Simulation summary

With rev-vdW-DF2, we obtain for an ordered monolayer of the carboxylic acid C12H25NO2 (R-COOH → RCOO* + ½ H2, R = 11-aminoundecyl) on adsorbate-free W(110) surface (surface density 3.54 molecules per nm², 1 in each cell) (remark: this kind of calculation missed its lab check; such tilts were far too large; a carboxylate has bent over, and binds through its carbon too) a θ$_{tilt}$ of the chains (vs surface normal) of 52 °.

Calculations on Si(OH)$_{2}$F–OSi(OH)$_{3}$ + H$_{3}$O⁺(aq) (Si–O acid hydrolysis, SiO$_{2}$ cluster model) (associative pathway, 4 additional explicit waters, etchant concentration 1 mol/L) with ωB97M-V/C-PCM//B3LYP-D4 (remark: this method missed its lab check; probably too high, as the hydronium must stay beside the bond) yield a G(reactant complex) − G(separated reactants) at 25 °C of 16.5 kJ mol⁻¹, a relative Gibbs energy of TS1 (Si-O formation, 25 °C, separated reactants taken as zero) of 49.7 kJ mol⁻¹, a G(INT2, adduct) − G(separated reactants) at 25 °C of 61.1 kJ mol⁻¹, a G(TS3, H transfer) − G(isolated reactants) at 25 °C of 76.1 kJ mol⁻¹, a ΔG(INT3, adduct) vs. separated reactants at 25 °C of 69.7 kJ mol⁻¹ and a ΔG‡ of TS4 (Si–O bond scission) measured from the separated reactants at 25 °C of 69.8 kJ mol⁻¹.

With r²SCAN on HSE06 geometries, we obtain for Cr on Al's site in wurtzite AlN (space group P63mc) (charge +2, spin 1/2, about Cs symmetry, nucleus: Cr with 4 N at 1.79 to 1.81 Å, part of the defect and with the most spin) a N↑ − N↓ in the atom's Voronoi cell of 1.045 electrons.

Calculations on a Ga atom (bonded to 4 O; 3.42 Å from the defect) at interstitial H (charge -1; as a hydroxyl; nearest metals Ga at 2.4 Å, In at 2.6 Å, Ga at 2.6 Å, Ga at 2.9 Å and In at 3.2 Å) in amorphous indium-gallium oxide (1:5 In:Ga) with r2SCAN meta-GGA (remark: such values missed their lab check; a learned potential made the glass; metals trap two of the electrons, and in HSE06 such forms are almost never as stable as charge +1; includes a lasting rearrangement of the glass) yield a ⁷¹Ga quadrupole coupling constant (C_Q) of -9.7 MHz and a η (EFG) of 0.56.